First-principles data

Sr(SH)Br [P6$_3$mc] was studied in r2SCAN+rVV10, where its atomic volume equals 25.9 Å3/atom.

Ba$_{24}$GaV$_7$O$_{40}$ [I$\bar{4}$m2] was studied in r2SCAN+U, where its atomic volume equals 17.4 Å3/atom.